| crystal | space group | case | method | strain-induced change in total energy [meV atom⁻¹] | average in-plane stress (tensile positive) [GPa] |
|---|---|---|---|---|---|
| Co₃HfIn₃Zn₃Zr₂ | Imm2 | +1.5% biaxial strain in the (001) plane | r2SCAN+SOC | 2.474 | 1.687 |